Relaxed structures from a DFT study of the aqueous cleavage of the In-O bond of In(OH)2(H2O)-OZn(OH)(H2O)2 (a cluster model of an oxide of In, Ga, Zn or Sn, such as IGZO or ITO) by HF with H3O⁺; 3 further explicit waters, its parts already together

They can include metastable forms and fragments. Learned potentials proposed many of the starting structures.

An intermediate (1 F, 19 H, 1 In, 11 O and 1 Zn atoms, charge +1, singlet), relaxed in B3LYP-D4 in a continuum of water:
33
pbc="F F F"
O -0.811 0.826 -2.725
Zn 0.397 1.244 0.914
O -0.5 2.499 -0.599
O -0.977 1.941 2.471
O -0.902 -0.234 0.411
In -0.192 -2.009 -0.564
O 1.378 -0.072 2.278
O -1.93 -3.079 0.576
O 1.132 -2.34 1.065
F 0.029 -3.85 -1.497
O -1.947 -1.608 -2.077
O 1.507 2.983 1.598
O 2.037 0.907 -0.413
O 1.015 -0.892 -1.944
H -0.735 1.164 -3.63
H -0.625 1.969 -1.431
H 0.059 3.251 -0.849
H -1.808 1.44 2.45
H -1.24 2.871 2.381
H 1.318 -0.999 1.845
H -2.183 -2.6 1.383
H -0.019 0.224 -2.577
H 1.981 -2.691 0.758
H 2.429 2.982 1.296
H -1.796 -0.694 -2.418
H -1.653 0.133 -0.075
H -2.821 -1.595 -1.654
H -1.704 -3.977 0.872
H 1.556 3.066 2.564
H 0.913 -0.144 3.125
H 2.801 0.549 0.066
H 1.538 -1.445 -2.542
H 1.754 0.178 -1.061

An intermediate (1 F, 19 H, 1 In, 11 O and 1 Zn atoms, charge +1, singlet), relaxed in B3LYP-D4 in a continuum of water:
33
pbc="F F F"
O -1.349 1.703 -1.571
Zn -0.131 1.603 0.131
O 2.14 -1.143 1.6
O 1.519 1.224 -1.101
O -0.833 -0.49 0.285
In -0.19 -2.025 -1.545
O 0.99 1.224 1.857
O -0.956 -3.442 -0.228
O 0.364 3.694 0.075
F 0.311 -3.25 -3.15
O -1.436 -0.69 -2.539
O -0.301 -2.4 2.092
O -1.821 2.139 1.359
O 1.734 -1.346 -1.059
H -1.41 0.782 -2.005
H 1.403 -1.687 1.949
H 2.066 -1.264 0.615
H 1.359 1.512 -2.012
H 1.68 0.223 -1.152
H 1.485 0.349 1.789
H -0.563 -2.965 1.303
H 1.31 3.877 -0.053
H 0.11 4.191 0.869
H -0.637 -1.015 1.11
H -1.345 -0.784 -3.499
H -1.803 -0.444 0.246
H -2.261 1.977 -1.391
H -0.681 -4.331 -0.5
H -0.905 -2.622 2.816
H 1.666 1.901 2.019
H -2.342 2.891 1.034
H 2.408 -1.763 -1.617
H -1.58 2.371 2.271

An intermediate (1 F, 19 H, 1 In, 11 O and 1 Zn atoms, charge +1, singlet), relaxed in B3LYP-D4 in a continuum of water:
33
pbc="F F F"
O -1.809 -0.593 2.191
Zn 0.87 1.23 0.499
O -2.303 0.516 -2.364
O -0.283 1.639 2.255
O -0.798 0.057 -0.235
In -0.388 -2.266 -0.883
O 1.711 -0.439 1.477
O -2.297 -2.056 -1.685
O -0.074 -2.334 1.192
F -0.049 -4.285 -1.257
O 0.042 2.97 -0.462
O 2.369 2.539 1.305
O 1.962 0.808 -1.221
O 1.117 -1.447 -2.071
H -2.669 -0.914 2.5
H -2.392 -0.479 -2.289
H -1.805 0.67 -3.181
H 0.273 1.746 3.042
H -0.884 0.878 2.448
H 2.531 -0.731 1.051
H -1.445 -0.048 0.503
H -1.248 -1.39 1.978
H 0.127 -3.231 1.499
H 2.777 3.128 0.65
H -0.449 3.548 0.144
H -1.306 0.431 -1.012
H -0.592 2.74 -1.161
H -2.493 -2.793 -2.283
H 3.111 2.071 1.723
H 1.083 -1.228 1.427
H 1.661 -0.096 -1.601
H 1.81 -2.1 -2.251
H 1.841 1.458 -1.929

The products' complex (1 F, 19 H, 1 In, 11 O and 1 Zn atoms, charge +1, singlet), relaxed in B3LYP-D4 in a continuum of water:
33
pbc="F F F"
O -3.528 -1.089 -1.102
Zn 1.927 0.527 1.007
O 1.189 1.204 2.898
O 2.611 -0.029 -0.867
O 1.152 -1.316 1.357
In -1.309 -0.465 -1.611
O -1.588 -2.335 -3.033
O -0.783 -1.883 -0.131
O -1.411 1.136 -0.189
F -2.283 0.611 -3.107
O 0.92 2.083 0.148
O -1.402 0.76 2.454
O 3.852 0.802 1.713
O 0.636 -0.249 -2.437
H -4.171 -0.382 -1.274
H 1.486 0.665 3.648
H 0.197 1.072 2.841
H 1.813 -0.12 -1.528
H 3.06 -0.888 -0.87
H -1.102 -2.227 -3.867
H 0.348 -1.567 0.727
H -3.637 -1.312 -0.163
H -2.052 1.804 -0.473
H -1.475 0.897 1.464
H 0.849 2.839 0.751
H 0.817 -1.402 2.262
H -0.05 1.768 -0.023
H -0.645 -2.753 -0.532
H -2.03 1.384 2.848
H -2.513 -2.479 -3.295
H 3.948 1.445 2.435
H 0.651 0.459 -3.098
H 4.522 1.042 1.05

The products' complex (1 F, 19 H, 1 In, 11 O and 1 Zn atoms, charge +1, singlet), relaxed in B3LYP-D4 in a continuum of water:
33
pbc="F F F"
O -1.727 -3.716 1.216
Zn 0.7 1.9 0.278
O 0.915 3.457 -1.239
O 0.627 0.6 1.897
O -1.2 1.448 -0.444
In -0.519 -2.38 -0.327
O 2.613 2.615 1.034
O -2.012 -0.917 0.017
O 0.723 -1.873 1.326
F 0.478 -4.152 -0.803
O -2.147 -3.346 -1.751
O -0.223 3.432 1.527
O 1.75 0.628 -0.993
O 0.319 -1.255 -1.929
H -1.139 -4.167 1.844
H 0.128 4.014 -1.354
H 1.101 3.095 -2.121
H 0.672 -0.408 1.662
H -0.169 0.718 2.437
H 2.824 3.528 0.78
H -1.53 0.486 -0.248
H -2.232 -4.426 0.785
H 1.638 -2.146 1.162
H -1.054 3.776 1.16
H -1.76 -3.868 -2.473
H -1.272 1.565 -1.403
H -2.699 -2.676 -2.186
H -2.363 -0.988 0.917
H 0.334 4.214 1.672
H 2.674 2.598 2.002
H 2.515 0.224 -0.556
H 0.842 -1.827 -2.51
H 1.193 -0.154 -1.379

The products' complex (1 F, 19 H, 1 In, 11 O and 1 Zn atoms, charge +1, singlet), relaxed in B3LYP-D4 in a continuum of water:
33
pbc="F F F"
O -2.116 -1.253 1.318
Zn 0.092 1.84 0.351
O -1.63 2.487 1.505
O -0.022 3.796 -0.588
O -1.246 1.109 -1.094
In 0.689 -2.266 -1.242
O 0.228 0.13 1.508
O -1.255 -1.485 -1.197
O 1.776 -1.697 0.442
F 1.493 -0.612 -2.323
O 1.388 2.823 1.777
O 1.777 1.464 -0.854
O -0.215 -4.08 -0.003
O 1.209 -3.738 -2.584
H -1.825 -1.892 -1.866
H -2.414 1.944 1.321
H -1.503 2.428 2.465
H -0.929 4.124 -0.7
H 0.368 3.813 -1.477
H 0.869 -0.556 1.134
H -1.259 0.1 -1.196
H -2.108 -2.112 1.767
H 1.848 -2.446 1.054
H 1.686 0.65 -1.435
H 1.27 3.785 1.827
H -1.068 1.465 -1.978
H 1.29 2.504 2.689
H -1.88 -1.449 0.368
H 2.584 1.331 -0.334
H -0.639 -0.346 1.555
H -0.634 -3.781 0.822
H 1.729 -3.346 -3.302
H 0.448 -4.735 0.271

The reactants' complex (1 F, 19 H, 1 In, 11 O and 1 Zn atoms, charge +1, singlet), relaxed in B3LYP-D4 in a continuum of water:
33
pbc="F F F"
O -0.694 2.224 2.119
Zn -1.154 -0.955 -0.273
O -2.022 -0.008 1.428
O -0.962 0.842 -1.375
O 0.743 -0.981 0.515
In 2.076 0.635 0.424
O -0.537 -2.079 -2.004
O 1.666 1.039 2.68
O 4.061 0.63 0.93
F 0.56 -0.138 -3.259
O -1.642 -2.87 0.65
O 2.529 0.116 -1.728
O -3.21 -1.062 -1.023
O 0.837 2.264 -0.01
H -0.19 2.466 1.288
H -1.599 0.851 1.698
H -2.961 0.191 1.29
H 1.297 2.996 -0.446
H -0.361 1.478 -0.895
H -0.057 -1.422 -2.592
H 0.765 1.446 2.735
H -1.092 3.035 2.467
H 4.583 0.359 0.159
H 3.166 0.721 -2.141
H -1.876 -2.778 1.588
H 0.729 -1.349 1.411
H -0.908 -3.506 0.636
H 1.632 0.23 3.217
H 1.742 0.035 -2.374
H 0.122 -2.749 -1.767
H -3.405 -1.893 -1.486
H -0.445 0.594 -2.187
H -3.388 -0.364 -1.674

The reactants' complex (1 F, 19 H, 1 In, 11 O and 1 Zn atoms, charge +1, singlet), relaxed in B3LYP-D4 in a continuum of water:
33
pbc="F F F"
O -2.118 0.674 0.939
Zn -1.231 -1.15 0.179
O -1.406 -2.182 2.073
O -0.24 -2.83 -0.724
O 0.58 -0.385 0.704
In 1.376 1.453 0.003
O 2.353 3.227 -0.449
O 0.939 2.211 2.176
O -3.156 -2.043 -0.21
F 0.771 -1.511 -2.675
O 3.38 0.726 1.029
O -1.354 -0.254 -1.782
O 2.187 0.369 -1.809
O -0.561 2.021 -0.679
H -3.057 0.758 0.716
H -0.843 -1.777 2.753
H -2.298 -2.194 2.458
H -1.639 1.363 0.384
H 0.216 -2.437 -1.528
H 3.226 0.261 1.868
H 0.947 3.18 2.243
H -0.61 2.944 -0.965
H -3.792 -1.986 0.521
H -0.591 -0.653 -2.274
H 3.857 0.09 0.47
H 1.261 -1.072 0.705
H -3.601 -1.628 -0.968
H 0.054 1.94 2.475
H -1.088 0.686 -1.59
H 3.296 3.142 -0.247
H 1.621 -0.398 -2.175
H -0.848 -3.504 -1.065
H 2.371 0.96 -2.556
